Computed values

ordered MnGa0.5Al0.5 (Pmmm) by r²SCAN -> d ln μ/d ln V of the magnetic moment μ 0.85, K 100 GPa
V6GaSi (Pm-3) by r²SCAN -> d ln μ/d ln V of the magnetic moment μ 1.27, K 193 GPa
Hf2WCr3 (R-3m) by r²SCAN -> d ln μ/d ln V of the magnetic moment μ 14.1, K 147 GPa
HfCoNiZn (F-43m) by r²SCAN -> d ln μ/d ln V of the magnetic moment μ 1.38, K 160 GPa